Q: What does hybrid DFT (HSE06) give for an N vacancy near the interface of SiO2 on Si3N4 (3.1 Å into the amorphous Si3N4 from interface 1, at a site bonded to 3 Si) (remark: one site in one model; a metastable level; the glass itself may hold the carrier; this method missed its lab check)?
A: The charge transition level above the a-Si3N4 VBM for +3 → +2, at the fixed geometry of the initial charge state is 2.56 eV, the energy gained by relaxing the defect in charge state +2 from the geometry of charge state +3 is 2.01 eV, the charge transition level above the a-Si3N4 VBM for +2 → +3, at the fixed geometry of the initial charge state is -0.70 eV, the energy gained by relaxing the defect in charge state +3 from the geometry of charge state +2 is 1.26 eV and the total mass-weighted displacement, +3/+2 is 3.1 amu^½ Å.